Task: estimate the HSE result for the Pb2SnTiO6(100) surface [I4/m, #87] (t_film = 11.4 Å).
Answer: calculated energy gap 3.13 eV